Calculated properties

## CoMn2Cr [Fm-3m, no. 225]
r2SCAN results
imaginary part of the interband dielectric function at 3 eV: 23
imaginary part of the interband dielectric function at 5 eV: 8.8

## Al4Y3Ge2 [C2/m, no. 12]
r2SCAN results
imaginary part of the interband dielectric function at 3 eV: 14
imaginary part of the interband dielectric function at 5 eV: 8.0

## A15 vanadium-gallium
r2SCAN results
imaginary part of the interband dielectric function at 0.5 eV: 76
imaginary part of the interband dielectric function at 0.75 eV: 51
imaginary part of the interband dielectric function at 1 eV: 41
imaginary part of the interband dielectric function at 1.25 eV: 35
imaginary part of the interband dielectric function at 1.5 eV: 28
imaginary part of the interband dielectric function at 2 eV: 28

## ZnNi2La [R-3m, no. 166]
r2SCAN results
imaginary part of the interband dielectric function at 3 eV: 12
imaginary part of the interband dielectric function at 5 eV: 4.6

## Sn4As2P [I-42m, no. 121]
r2SCAN+rVV10 results
imaginary part of the interband dielectric function at 3 eV: 16
imaginary part of the interband dielectric function at 5 eV: 8.4

## titanium(I) fluoride (TiF) [P3m1, no. 156]
r2SCAN+U+rVV10 results
imaginary part of the interband dielectric function at 3 eV: 11
imaginary part of the interband dielectric function at 5 eV: 3.8

## Ac2C2I [C2/c]
r2SCAN+rVV10 results
imaginary part of the interband dielectric function at 3 eV: 4.9
imaginary part of the interband dielectric function at 5 eV: 2.8

## SrGa2Sn [Pnma]
r2SCAN results
imaginary part of the interband dielectric function at 3 eV: 17
imaginary part of the interband dielectric function at 5 eV: 5.3